Computed values

According to r2SCAN meta-GGA, Hg4 Mg1 Te5 (space group I-4) has a bulk modulus B$_{0}$ of 39 GPa. According to r2SCAN meta-GGA, a neutral V$_{\mathrm{Cu}}$ center in Cu1 P1 S1 (space group Pnma) has a change in total supercell magnetisation on introducing a vacancy of 0.00 Bohr magnetons. At the HSE06+D3 level, Li2ZnSiTe4 (space group I-42m) shows a computed band gap of 1.92 eV. According to r2SCAN meta-GGA, Ga2 Ta1 (space group Cmmm) has a magnetic moment per atom of 0.00 μB per atom. At the r2SCAN meta-GGA level, Al3 Er3 Ge2 Ni1 (space group P-62m) shows a heat of formation of -0.82 eV atom⁻¹. According to r2SCAN meta-GGA, the (0001) surface plane of B1 Mg2 (space group P-3m1) has a vacuum work function of 4.00 eV. At the r²SCAN+rVV10 level, a neutral V$_{\mathrm{Sc}}$ center in In3 S6 Sc1 (space group R3) shows a change in total supercell magnetisation on introducing a vacancy of 1 Bohr magnetons. According to r2SCAN meta-GGA, FeB4 (space group Pnnm) has a heat of formation of -0.09 eV atom⁻¹. According to r²SCAN+rVV10, (C$_{6}$H$_{13}$N$_{2}$)(H$_{2}$AsO$_{4}$)·H$_{2}$O (space group P-1) has a bulk modulus B$_{0}$ of 18 GPa. According to HSE06 hybrid DFT, Cu2ZnSiSeS3 (space group Pc) has a computed band gap of 2.75 eV. At the r2SCAN meta-GGA level, a neutral Ga vacancy in LiAu3Ga (space group P21/m) (Ga-rich) shows a formation energy E$_{f}$ of 1.04 eV. According to r2SCAN meta-GGA, Al1 B4 Cr1 Mn2 (space group Pmmm) has a density of 5.36 g/cm³, an energy relative to competing phases of -11 meV atom⁻¹, a cohesive energy of 5.18 eV atom⁻¹ and a total DOS at the Fermi energy of 0.32 per eV per atom. At the HSE06+D3 level, Tl2ZrSeS2 (space group P21/m) shows a heat of formation of -1.09 eV atom⁻¹. At the r2SCAN meta-GGA level, La5 Mo2 O12 (space group C2/m) shows an equilibrium crystal shape (ECS) elongation of 1.29, a particle flatness (Wulff model) of 1.225, a percentage area of the main crystallographic form in the equilibrium habit of 56 %, an area-averaged γ of the equilibrium crystal shape (ECS) of 0.90 J/m2, an energy of formation of a 5 nm nanocrystal of -3.146 eV atom⁻¹ and a Wulff crystal sphericity of 0.88. At the r²SCAN+rVV10 level, the (001) surface of SrGa2As2 (space group P2/m) shows an E$_{surf}$ of 0.63 J/m2. According to r²SCAN+rVV10, naldrettite (Pd$_{2}$Sb) has a heat of formation of -0.46 eV atom⁻¹. According to DFT-LDA, Ti$_{2}$ZnN MAX phase has a heat of formation of -1.25 eV atom⁻¹. According to r2SCAN meta-GGA, Ir7 N16 Ni1 (space group P1) has a volume of 9.0 Å^3/atom. At the r²SCAN+rVV10 level, the (100) surface plane of As2 K1 P1 Zn4 (space group P4/mmm) shows an ionisation potential from a semi-local functional of 4.88 eV and an electron affinity at the semilocal level of 4.65 eV. According to r2SCAN meta-GGA, the (111) surface plane of Al2 Cu1 Ta1 (space group P4/mmm) has an E$_{surf}$ of 2.04 J/m2. According to r2SCAN meta-GGA, HoPd2Al3 (space group P6/mmm) has a heat of formation of -0.90 eV atom⁻¹. According to r2SCAN meta-GGA, Zr2PdSb3 (space group P-4m2) has a volume of 22.6 Å^3/atom. At the r²SCAN+rVV10 level, the (111) surface plane of Mo1 Tc2 Ti1 (space group Fm-3m) shows an E$_{surf}$ of 3.58 J/m2. At the r2SCAN meta-GGA level, the (10-12) surface of CaCuAs (space group P63/mmc) shows an E$_{surf}$ of 0.92 J/m2.